Calculated properties

r2SCAN+rVV10 gives K2CuTaSe4 [Fddd] a field gradient Vzz (Se) of 9.68 ×10²¹ V/m² and a field gradient's asymmetry (Se) of 0.20.
DFT (r2SCAN) gives CuMg<sub>14</sub>NiO<sub>16</sub> [#47] a mean spins with what they induce (Cu) of 0.87 μB and a mean spins with what they induce (Ni) of 1.92 μB.
r2SCAN+U predicts that Rb<sub>3</sub>VF<sub>6</sub> [#2] has a formation energy of -3.15 eV/atom.
DFT (r2SCAN) predicts that LaMnFeSi<sub>2</sub> [#119] has a plasma frequency of 1.22 eV, a rms Fermi velocity of 2.34 ×10⁵ m/s, a resistivity times mean free path of 80.4 ×10⁻¹⁶ Ω m², a lowest plasma frequency of 1.03 eV, a highest plasma frequency of 1.31 eV and a resistivity times mean free path along best axis of 71.2 ×10⁻¹⁶ Ω m².
DFT (r2SCAN) predicts that ErFe5P3 [Pnma] has an electrons per atom (filled shells, Er 5d) of 2.5, an electrons per atom (filled shells, Fe 3d) of 6.8, a band centre from the Fermi level (filled shells, Fe 3d) of -3.03 eV, an electrons per atom (filled shells, P 3p) of 3.9 and a band centre from the Fermi level (filled shells, P 3p) of -5.20 eV.
DFT (r2SCAN) gives Cu5Au5Zn2 [C2/m] a formation energy of -0.10 eV/atom.
r2SCAN+rVV10 predicts that C4H6N2O4 [P-1] has a distance to the next valence band of 0.02 eV.
DFT (r2SCAN) gives RhGa2Sn [Cmcm] a plasma frequency of 4.64 eV, a rms Fermi velocity of 7.09 ×10⁵ m/s, a resistivity times mean free path of 16.7 ×10⁻¹⁶ Ω m², a lowest plasma frequency of 4.06 eV, a highest plasma frequency of 5.54 eV and a resistivity times mean free path along best axis of 11.8 ×10⁻¹⁶ Ω m².
r2SCAN+rVV10 gives C<sub>12</sub>H<sub>9</sub>Cl<sub>2</sub>CuN<sub>3</sub>S [#9] a magnetic moment of 0.04 μB/atom.
DFT (r2SCAN) gives Ca<sub>6</sub>MgZn<sub>5</sub> [#65] a states at the Fermi level per eV per atom of its element (Ca 3d) of 0.65 and a states at the Fermi level per eV per atom of its element (Zn 3d) of 0.005.
r2SCAN+rVV10 gives Ca(BF<sub>4</sub>)<sub>2</sub> [#148] an electron density of states mass of 6.0 m_e, an effective density of conduction states at 300 K of 3.7e+20 per cm³, a distance to the next conduction band of 0.00 eV, a hole mass of 14 m_e, a hole density of states mass of 18 m_e and an effective density of valence states at 300 K of 1.8e+21 per cm³.
r2SCAN+rVV10 predicts that CaCd2Cl6 [R3] has a field gradient Vzz (Ca) of 0.32 ×10²¹ V/m², a field gradient's asymmetry (Ca) of 0.00, a quadrupole coupling size (Ca) of 0.314 MHz and a highest NQR line (Ca) of 0.067 MHz.
r2SCAN+rVV10 gives Cs<sub>2</sub>KInBi<sub>2</sub> [#72] a field gradient Vzz (Cs) of -6.71 ×10²¹ V/m², a field gradient's asymmetry (Cs) of 0.33, a quadrupole coupling size (Cs) of 0.556 MHz, a highest NQR line (Cs) of 0.118 MHz, a field gradient Vzz (K) of 2.03 ×10²¹ V/m² and a field gradient's asymmetry (K) of 0.72.
r2SCAN+rVV10 predicts that CdGa<sub>2</sub>Br<sub>6</sub> [#15] has an electron mass (along c) of 1.3 m_e, an electron mass (along b) of 1.6 m_e and an electron mass (normal to the bc plane) of 2.5 m_e.
DFT (r2SCAN) predicts that Y<sub>6</sub>In<sub>5</sub>Sn [#71] has a permittivity at 633 nm (ε1) of -4.5 and a permittivity at 633 nm (ε2) of 24.
r2SCAN+U gives Ba<sub>3</sub>In<sub>2</sub>PuO<sub>9</sub> [#164] a volume of 15.3 Å³/atom.